Computed values

CdZn2MgS3Se in Cm was studied in r2SCAN, where its direction-averaged hole mass mh (harmonic mean) equals 0.448 m_0, its maximum zone-centre phonon frequency ω_max of the modelled cell equals 333.2 1/cm and its mixing enthalpy with respect to Cm MgCd3S3Se and Cm MgZn3S3Se equals 11.93 meV/atom.